DFT results

Task: estimate the DFT-PBEsol result for ZrMoSi (Pnma).
Answer: ΔH<sub>f</sub> -0.8 eV atom⁻¹

Q: What does DFT-r2SCAN give for VRhZn (P4/nmm) (-2% biaxial strain in the (001) plane)?
A: The out-of-plane strain normal to (001) is 2.812 %.

Q: What does DFT-HSE06 give for K<sub>2</sub>NaLiTe<sub>2</sub> (P-4m2)?
A: The calculated E<sub>g</sub>^dir is 3.143 eV.

Q: What does MACE-MPA-0 (machine-learned potential) give for In3Ga2P2Sb3 (C2) (-0.8% biaxial strain in the (010) plane)?
A: The volume per atom is 29 A^3/atom.

Q: What does PET-MAD-S 1.6+D3(BJ) (machine-learned potential) give for LaYLuF<sub>3</sub>Br<sub>6</sub> (Cm)?
A: The volume per atom is 29 A^3/atom.

Q: What does DFT-PBEsol give for YIn2ScO6 (P1)?
A: The compression modulus is 157 GPa.

Q: What does r2SCAN+D3(BJ) give for HfSnSe2Te2 (C2/m) (remark: doubtful: it relaxed to a cell whose proportions differ from the given one's by over 8%; without LO-TO splitting)?
A: The highest optical phonon frequency at Γ is 203 cm-1.

Q: What does TPSSh give for HgZn<sub>7</sub>S<sub>6</sub>Te<sub>2</sub> (P3m1) (+2% biaxial strain in the (0001) plane)?
A: The calculated band gap is 0.9 eV.